Calculated properties

| Formula | Space group | System | Theory | Remark | Result | expt. |
|---|---|---|---|---|---|---|
| As1 Bi1 N2 Sr6 | Fm-3m | in the Sr6N2BiSb lattice | GGA-PBEsol | - | orientationally averaged effective hole mass (harmonic average) 0.134 mₑ | - |
| ordered Zr0.75Ti0.25O2 | P-43m | -2.4% (001) biaxial strain | MN15-L | doubtful | effective mass of electrons 2.62 mₑ | - |
| Mg1 S3 Si1 | C2/c | - | SevenNet-l3i5 (machine-learned potential) | - | VRH shear modulus G 25.80 GPa; E_VRH 65.66 GPa; Poisson's ratio (Hill) 0.272; longitudinal wave velocity of the polycrystalline aggregate 5.837 km s⁻¹; polycrystalline shear wave velocity 3.264 km s⁻¹; θD from elastic constants 396.1 K | - |
| Li1 Lu1 O2 | I41/amd | -0.75% (110) biaxial strain | r2SCANh | - | theoretical minimum direct energy gap 5.598 eV | - |
| Cd2GeO4 | I4/mmm | - | LAK | - | median of the optical transition energies 8.879 eV | - |
| Co1 O6 Pd1 Sr1 | P-31m | uniaxially strained by +2% along [0001], zero transverse strain | optPBE-vdW | doubtful: a missing or small moment may come from starting with too little spin, or none | net magnetization 0.22 Bohr magnetons per atom | - |
| ordered Sn0.5Si2.5C | Pmm2 | - | GGA-PBEsol | - | theoretical E_gap 0.00 eV | - |
| Bi1 Br2 Ca8 P1 Te4 | C222 | - | HSE | - | E_form -1.68 eV per atom | - |
| Mn4 Ti1 V3 | C2/m | - | MS-B86bl | - | net magnetization 0.05 Bohr magnetons per atom | - |
| Cu6 Pt1 | Fmmm | - | r²SCAN | - | volume per atom 12.4 A^3/atom | - |
| carborundum | P3m1 | uniaxially strained by -2% along [1-100] | GFN1-xTB (tight binding) | - | orientationally averaged effective hole mass (harmonic average) 0.946 mₑ; energy relative to the unstrained structure 5.044 meV atom⁻¹; tension-positive uniaxial stress -7.147 GPa | unstrained SiC (6H, P63mc): hole mass = 1 m_e |
| Ag2 Si1 Te3 | Imm2 | uniaxially strained by +1.5% along [100], zero transverse strain | GGA-PBEsol | - | theoretical E_gap 0.00 eV | - |
| Mg2Hf2Pt4SbAs3 | C2 | - | r²SCAN | - | volume per atom 19.6 A^3/atom | - |
| Ag2CuIn | P4/mmm | - | r²SCAN | - | volume per atom 16.9 A^3/atom | - |
| Ca1 Ir1 Mg2 | Cmcm | - | r²SCAN | - | largest Ir–ligand distance in the first coordination shell 3.044 Å | - |
| Lu2 Ni1 O4 | Fmmm | - | HISS | - | net magnetization 0.00 Bohr magnetons per atom | - |
| Cd1 N1 Rh1 Sr2 | P4/mmm | in the Sr2RhZnN lattice | GGA-PBEsol | - | c33 302.1 GPa; c44 36.35 GPa; Poisson's ratio (Hill) 0.287; longitudinal wave velocity of the polycrystalline aggregate 4.567 km s⁻¹; polycrystalline shear wave velocity 2.495 km s⁻¹; θD from elastic constants 298.4 K | - |
| Cs3RbI4 | Im-3m | - | DFT-LDA | - | volume per atom 41.8 A^3/atom | - |
| Cl4 Ga1 Hg1 | P-1 | - | DFT-LDA | - | theoretical minimum direct energy gap 2.886 eV | - |
| Ca1 K1 Nb2 O6 | Cmmm | +1.5% [010]/[001] shear strain | r²SCAN | - | N(E) within ~0.2 eV of EF 0.183 states/eV per atom; energy relative to the unstrained structure 0.765 meV atom⁻¹; shearing stress (τ) 1.209 GPa | - |
| Al2 Ga5 Sb7 | I-4m2 | - | GGA-PBEsol | - | effective mass of electrons 0.02 mₑ | - |
| AuS | P21/c | - | PET-MAD-S 1.6 (machine-learned potential) | - | volume per atom 20.9 A^3/atom | - |
| Ga4 N1 P3 | Pm-3m | in the Ga4As3N lattice | PET-OMat-S (machine-learned potential) | - | bulk elastic modulus 49 GPa | - |
| ordered SiS1.5Se0.5 | P1 | P1-ordered | HSE06+D3 | - | volume per atom 27.2 A^3/atom | - |